Simulation summary

Calculations on the reaction Si-H* + MoO2Cl2 → Si-(MoO2Cl2·H)* on OH- and H-passivated Si(100)-(2×1) with one of each on every dimer and the OH groups lined up on a single side of the row (surface cell area 1.18 nm²) with rev-vdW-DF2//r2SCAN+rVV10 (remark: r2SCAN+rVV10 missed its lab check on barriers) yield an activation barrier (from the adsorbed state) of 0.99 eV and a transition-state energy (relative to the separated reactants) of 0.17 eV.